Calculated properties

| formula | system | method | remark | oxygen K-edge XAS onset (0.25 Mb cross-section threshold) [eV] | centre of gravity of the oxygen K-edge X-ray absorption spectrum over 528–548 eV [eV] | O K-edge XAS peak position (1st of 3 peaks) [eV] | energy of the 2nd of 3 maxima in the oxygen K-edge X-ray absorption spectrum [eV] | O K-edge photoabsorption peak location (no. 3 of 3) [eV] |
|---|---|---|---|---|---|---|---|---|
| amorphous InGaZnO4 | O atom (neighbours Ga at 1.82 Å (which has 4 O), Zn at 1.89 Å (3 O), In at 2.17 Å (6 O)), defect-free, quenched sample 3, 1 eV broadening, energy scale calibrated to ZnO's measured peak | r2SCAN with half a core hole | such values missed their lab check; a learned potential made the glass | 532.30 | 538.90 | 534.8 | 538.0 | 544.4 |